Calculated properties

At the ωB97X-D3(BJ) level, gaseous Ti(NMe2)3(SMe)⁺ (doublet, cation of: tris(dimethylamido)(methanethiolato)titanium) shows a largest ∠N–Ti–S of 116 deg.

At the PBEsol ΔSCF on HSE06 geometries level, an O atom (bonded to 4 Al at 1.79 to 2.08 Å; 2.5 Å from the defect's centre; 2.9 Å into the amorphous Al2O3 from the interface) at an O vacancy (charge +2; 3.5 Å into the amorphous Al2O3 from the interface) in a stack of Al2O3/Ge(001) (remark: atoms' shifts narrowly missed their lab check; one small model of the interface; includes a wider rearrangement of the stack) shows an O 1s core-level shift relative to the same atom in the defect-free structure of 2.24 eV, an O 1s core-level shift in the initial-state approximation, with respect to the same atom in the absence of the defect of 2.46 eV and a final-state term of ΔE_B(O 1s) relative to the same atom in the defect-free model of -0.22 eV.

At the r2SCAN level, a pair made of a hydrogen interstitial and a lanthanum dopant on a hafnium site in m-HfO2 (charge 0, atom: Hf with 7 O at 2.05 to 2.18 Å, 2.7 Å from the defect) shows a ground-state partial charge on hafnium from Bader analysis of 2.65 e and a defect-induced change in the Bader charge on hafnium of 0.00 e.

According to DD-PBE0 on HSE06 geometries, manganese on a lattice site in C [#227] (charge 0, spin 1/2, about D2d symmetry, nucleus: C with 4 C at 1.54 to 1.55 Å, 2.96 Å from the atom with the most spin, mean of 8 alike) has a ¹³C Fermi contact term a of -1.23 MHz, an anisotropic ¹³C HFC A_aniso (A∥ = A_iso + 2A_aniso) of 0.81 MHz and an atomic spin population (Voronoi partitioning) of -0.001 electrons.

At the HSE06-D3(BJ)//r²SCAN+rVV10 level, the reaction O-H* + O-VOCl2* → (O)2VOCl* + HCl (later ligand exchange; following O-H* + VOCl3 → O-VOCl2* + HCl; the grafted V is bonded to one O of the surface) on amorphous SiO2 with an areal OH density of 4.1 groups/nm² (1.45 nm² surface cell) (remark: not checked against measurements; one patch of a glass that a learned potential made) shows a reaction energy with products at infinite separation of 0.70 eV, a ΔE_rxn (adsorbed products, before desorption) of 0.42 eV and an energy of desorption of the gaseous product of 0.27 eV.

According to RPBE ΔSCF on r²SCAN+rVV10 geometries, a C atom (bonded to 3 H and N; one of 4 alike) of intact adsorbed Zr(NEtMe)4 on bare NiSi(010), in the setting Pnma, whose b is the shortest axis (coverage 0.44 per nm²) (remark: not checked against measurements; the thin slab distorts; the surface is metastable, as it has a lower form; partly dissociated, with a bond stretched by over 18%) has a core-level C 1s binding-energy shift (relative to C bonded to 3 H and N in gaseous Zr(NEtMe)4, a mean over 4 such atoms, after adding the adsorbate-free surface's work function) of -0.86 eV.

At the DD-r²SCAN level, Ni on Y's site in cubic Y2O3 [Ia-3] (on the Y site with 6 O neighbours at a mean 2.28 Å, net spin 1 μB at charge +2 and 0 μB at charge +1, in a metastable form at charge +2) (remark: the same atoms are lower as another defect; such values missed their lab check) shows a Franck–Condon relaxation energy in charge state +2 after a vertical transition from charge state +1 of 0.81 eV, a HR factor, q = +2, starting at the q = +1 geometry of 27, an effective harmonic phonon energy of the q = +2 potential energy curve in the +2/+1 configuration coordinate diagram of 22 meV, a Franck–Condon relaxation energy in charge state +1 after a vertical transition from charge state +2 of 1.06 eV, a HR factor, q = +1, starting at the q = +2 geometry of 33 and an effective harmonic phonon energy of the q = +1 potential energy curve in the +2/+1 configuration coordinate diagram of 26 meV.

According to optB88-vdW on rev-vdW-DF2 geometries, an ordered monolayer of the alkyne C8H6 (R-C≡CH → RCC* + ½ H2, R = phenyl) on clean gold (111) surface (2-molecule cell, 3.92 molecules/nm²) (remark: this kind of calculation missed its lab check; such changes were mostly too negative; noisy by about 0.05 eV; without the herringbone reconstruction) has a work function shift relative to the uncoated surface of -1.75 eV.

At the DD-PBE0 on HSE06 geometries level, Sc on Si's site next to Ti on Si's site in 4H-SiC [P63mc] (4H polytype, charge 0, spin 1/2, on the quasi-cubic site of Si and the quasi-cubic site of Si, about C1 symmetry, nucleus: Ti with 4 C at 1.93 to 2.02 Å, part of the defect, 5.13 Å from the atom with the most spin) (remark: transition-metal guests' couplings missed their lab check) shows a ⁴⁷Ti Fermi contact term a_iso of -0.08 MHz and an axial component of the ⁴⁷Ti hyperfine tensor, (A∥ − a_iso)/2 of 0.03 MHz.

At the r2SCAN level, an O atom (bonded to 2 Ga and 1 Zn; 2.89 Å from the defect) at an O vacancy (charge +2; the missing O was bonded to 1 In and 1 Ga; nearest metals In at 2.3 Å, Zn at 2.9 Å, Ga at 3.1 Å, In at 3.2 Å and In at 3.3 Å) in amorphous phase of InGaZnO4 (3 K/ps quench) (remark: such values missed their lab check; a learned potential made the glass; includes a lasting rearrangement of the glass) shows a ¹⁷O quadrupolar coupling constant C_Q of 5.21 MHz and an asymmetry parameter η of the electric field gradient tensor of 0.32.

According to HSE06+rVV10 on r²SCAN+rVV10 geometries, one Nb atom on free-standing monolayer 1H-WS2 with O in place of one S of the upper face (remark: the same calculation in r2SCAN+rVV10 missed its lab check) has a relative energy of the permeation transition state (reference: isolated atom) of 0.32 eV and an energy difference between the penetration transition state and an adatom on the pristine sheet, positive if the transition state is higher of 2.42 eV.

At the r²SCAN ΔSCF on r²SCAN+rVV10 geometries level, a C atom (bonded to 3 H and N; one of 2 alike) of intact adsorbed SiMe3(NMe2) on clean Si(111)-(2×2) adatom–rest-atom surface (adsorption density 0.65 nm⁻²) (remark: its lab check passed, but had no case like this; the real surface's full reconstruction is left out) shows a C 1s core ionization energy (relative to the vacuum level of the surface with no adsorbate, calibrated using one experimental peak) of 291.59 eV.

According to DD-r²SCAN, a palladium dopant on a zirconium site in baddeleyite (ZrO2) (net magnetization 1 μB (q = -1), 0 μB (q = -2), metastable geometry for q = -1) (remark: the host also self-traps holes; such values missed their lab check) has a vertical optical emission energy, defect to valence band, charge -2 before capture of 1.32 eV and an E_opt (vertical), hole photoionization to the valence band from charge -1 of 3.78 eV.

According to HSE06 ΔSCF, an O atom (bonded to 2 Si at 1.60 to 1.61 Å with an angle of 164°; 3.5 Å from the defect's centre; 0.6 Å into the amorphous Si4O5N2 from the interface) at a Si dangling bond (backed by three Si, a model of the Pb1 centre) with added SH (charge 0; 0.4 Å into the Si from the interface) in a stack of Si4O5N2/Si(001) (remark: atoms' shifts narrowly missed their lab check; one small model of the interface) has an O 1s XPS peak shift toward higher binding energy from the average position inside the amorphous Si4O5N2 before the defect is introduced of -0.56 eV.

According to rev-vdW-DF2, freestanding 1T-SnSe2 monolayer with one Pt adatom (remark: the adatom has sunk in, nearly as a split interstitial; not checked against measurements) has a neutral defect formation energy referenced to fcc Pt of 0.39 eV.

At the PBEsol on HSE06 geometries level, a pair made of a nitrogen vacancy defect and a scandium dopant on an aluminum site in wurtzite AlN (charge -2, spin 1/2, about C1 symmetry, nucleus: Al with 3 N at 1.93 to 1.96 Å, 2.77 Å from the atom with the most spin) shows a quadrupole coupling constant C_Q(²⁷Al) of -7.94 MHz and an atomic spin population (Voronoi partitioning) of 0.066 electrons.

At the RPBE level, Si solute atom at the Σ9 (221) symmetric tilt grain boundary about the [1-10] axis in body-centred cubic W (solute coverage of one atom per 0.90 nm²) (remark: only its sign in r2SCAN was checked against measurements) shows a Rice-Wang embrittlement energy per solute atom, signed negative for embrittlers and positive for cohesion enhancers, solute at its lowest-energy site on either fracture surface of -0.32 eV.

According to r2SCAN, Be on In's site next to O on P's site in zinc-blende InP [F-43m] (charge 0, C3v symmetry, atom: the defect's Be, with 3 P as neighbours) has an on-site IFC along the stiffest principal axis (rest of the lattice fixed) of 8.77 eV/Å², an intermediate principal value of the onsite force-constant tensor Φ_ii (all other atoms clamped) of 8.77 eV/Å² and a smallest eigenvalue of the on-site force-constant matrix with all other atoms held fixed of 3.29 eV/Å².

According to r²SCAN+rVV10, F-covered ZrN(100) at a coverage of 2.4 F atoms/nm², starting from the clean surface (0.84 nm² surface cell) has a Q_Bader (mean, before modification) of surface Zr that ends up bonded to 1 added F of 1.99 e, an average Bader charge on surface Zr atoms with 1 added F, after surface modification of 2.35 e, a mean Zr–N back-bond length before modification, for back bonds that stay intact, surface Zr bonded to 1 of the added F of 2.268 Å and a ⟨d(Zr–N)⟩ of the intact back bonds after modification for surface Zr bonded to 1 of the added F atoms of 2.320 Å.

At the HISS level, a pair made of a germanium dopant on a silicon site and a carbon dopant on a silicon site in beta-Si3N4 (spin magnetic moments of 1 and 0 μB in charge states -1 and -2, respectively) (remark: such values missed their lab check) shows a Franck–Condon relaxation energy in charge state -1 after a vertical transition from charge state -2 of 2.05 eV, a HR factor, q = -1, starting at the q = -2 geometry of 36, an effective harmonic phonon energy of the q = -1 potential energy curve in the -1/-2 configuration coordinate diagram of 54 meV, a Franck–Condon relaxation energy in charge state -2 after a vertical transition from charge state -1 of 1.59 eV, a HR factor, q = -2, starting at the q = -1 geometry of 19 and an effective harmonic phonon energy of the q = -2 potential energy curve in the -1/-2 configuration coordinate diagram of 77 meV.

According to r2SCAN, an O atom (bonded to 2 Ga and 1 Zn; to 1 In, 2 Ga and 1 Zn without the defect; 2.82 Å from the defect) at interstitial H (charge -1; as H on metal; nearest metals Ga at 1.6 Å, In at 1.9 Å, Ga at 2.9 Å, In at 3.3 Å and Ga at 3.4 Å) in amorphous 2:3:1 indium-gallium-zinc oxide (remark: such values missed their lab check; a learned potential made the glass; usually not the lowest form at this charge; includes a lasting rearrangement of the glass) has a ¹⁷O quadrupolar coupling constant C_Q of 4.07 MHz and an asymmetry parameter η of the electric field gradient tensor of 0.25.

At the r2SCAN level, monoclinic (P21/c) ZrO2 with N on 3.12% of the anion sites and F on 3.12% of the anion sites (supercell of Zr32O60N2F2, σ_ij = 0 for all components) (remark: not checked against measurements) shows a relative energy with respect to the ferroelectric Pca2_1 phase of -56.8 meV per formula unit.

At the PBEsol level, a single Nb adatom at a close-packed step of Pt(100) (remark: the same calculation in r2SCAN+rVV10 missed its lab check on barriers; the adatom is metastable, as it's lower once it enters or rearranges the surface) shows a hop barrier on the terrace at the top of the step of 1.814 eV, a barrier to adatom hopping along the ascending step edge, on the lower terrace side of 1.059 eV, a barrier for adatom descent by rolling over the step edge, from the upper-edge site of 2.129 eV, an Ehrlich–Schwoebel barrier for hopping (step-descent saddle energy minus terrace saddle energy) of 0.604 eV, a downhill exchange barrier at the step, from the upper edge of 0.267 eV and an excess energy of the exchange-descent transition state over the terrace-diffusion transition state of -1.258 eV.

At the r²SCAN+rVV10 level, the band of the torsion of CH3 bonded to N (3 modes per cell) at the reacting site after the step Hf(NMe2)4 → Hf(NMe2)3* + NMe2* on Ru(0001) with 0.25 ML of O in hcp hollows, (2×2) (cell area 1.0 nm²) (remark: such values missed their lab check in r2SCAN+rVV10; the product may have lower forms) shows a harmonic wavenumber of the lowest mode in the band of 328 cm-1 and a ν̃_harm of the band's highest-wavenumber component of 358 cm-1.